Formula  Symmetry  System  Theory  Mean atomic volume [A^3/atom]
CsPb₂F₅  No. 139  under uniaxial strain of -0.8% in the [100] direction  r²SCAN+rVV10+SOC  18
Pt₃SiGe  No. 63  -  PET-OMat-S (machine-learned potential)  16